DFT results

monoclinic zirconia in P2<sub>1</sub>/c, H-H pair (H<sub>i</sub>–H<sub>i</sub>), charge -1, spin 1/2, about C1 symmetry, nucleus: Zr with 7 O at 2.06 to 2.28 Å, 3.32 Å from the atom with the most spin / HSE06 (remark: hardly checked against measurements for such a metal; this charge is never the stable one; much of the isotropic part may be the PAW potential's error; the isotropic part is numerically unsure by about 3 MHz; the orbital term is left out, and may be large; the isotropic part lacks core polarization) / ⁹¹Zr hyperfine interaction tensor eigenvalue closest to zero 4.66 MHz / zirconium-91 principal hyperfine coupling (intermediate in magnitude) 7.76 MHz / largest-magnitude principal value of the ⁹¹Zr hyperfine tensor 8.84 MHz